DFT results

CuH4WNTe4 in I-4
functional: rev-vdW-DF2
lowest zone-center optical phonon frequency (negative if imaginary): 44.53 1/cm

GaBNAs in Cmm2
functional: rVV10
lowest zone-center optical phonon frequency (negative if imaginary): -92.26 1/cm

yttrium silver oxide YAgO₂ in R-3m, no. 166
functional: SevenNet-l3i5 (machine-learned potential)
lowest zone-center optical phonon frequency (negative if imaginary): 86.40 1/cm

In5GaSb6 in P3m1
functional: PET-OMAD-S (machine-learned potential)
lowest zone-center optical phonon frequency (negative if imaginary): 22.08 1/cm

strontium indium silicide Sr₂In₆Si in P-3m1, no. 164
functional: DFT (PBEsol)
lowest zone-center optical phonon frequency (negative if imaginary): 31.84 1/cm

Nb3Ru6AlAg2 in Immm
functional: MACE-MPA-0 (machine-learned potential)
lowest zone-center optical phonon frequency (negative if imaginary): 78.81 1/cm

CsK₂AsO₄ in I-42m, no. 121
functional: DFT (PBEsol)
lowest zone-center optical phonon frequency (negative if imaginary): 38.16 1/cm
one-third of the trace of the high-frequency dielectric tensor: 2.724
long-wavelength refractive index n∞ averaged over polarisation directions: 1.650
linear birefringence (e-ray index minus o-ray index): -0.001

B₆N₃As₂Sb in Cm, no. 8
functional: PET-MAD-S 1.6 (machine-learned potential)
lowest zone-center optical phonon frequency (negative if imaginary): 79.66 1/cm

intermetallic RhCo₂Cu₂Al₅ in C2/m, no. 12
functional: MACE-MPA-0 (machine-learned potential)
lowest zone-center optical phonon frequency (negative if imaginary): 75.15 1/cm

intermetallic TaCo₈ in I4/mmm, no. 139
functional: SevenNet-0 (machine-learned potential)
lowest zone-center optical phonon frequency (negative if imaginary): 106.2 1/cm

intermetallic TiIn₇ in Fm-3m, no. 225
functional: hybrid DFT (HSE06)
lowest zone-center optical phonon frequency (negative if imaginary): 31.54 1/cm

Ga₂Al₂NSb₃ in P3m1, no. 156
functional: PET-OMat-S (machine-learned potential)
lowest zone-center optical phonon frequency (negative if imaginary): -148.4 1/cm

intermetallic NbCo₃Al₂ in P4/mmm, no. 123
functional: DFT (r2SCAN)
lowest zone-center optical phonon frequency (negative if imaginary): 139.1 1/cm

Y2Zn2In in P4/mbm
functional: DFT (PBEsol)
lowest zone-center optical phonon frequency (negative if imaginary): 66.34 1/cm

CuAgSb2N4 in I-4
functional: DFT (PBEsol)
lowest zone-center optical phonon frequency (negative if imaginary): 53.54 1/cm

CdGeTe in P3m1, no. 156
functional: rVV10
lowest zone-center optical phonon frequency (negative if imaginary): 71.81 1/cm